Computed values

| Compound | Space group | System | Theory | Result |
|---|---|---|---|---|
| Cs₂I₆Th | - | (111)-oriented slab, about 14 Å thick (on the ordered crystal's own axes), with Br for the outermost I | TASK | calculated Eg 4.17 eV |
| HfRuSc₄ | No. 123 | Y_Sc (13-fold site), 1 in 16 | PBEsol | D(E) averaged from about 0.4 eV below to about 0.4 eV above EF 1.087 states/eV per atom |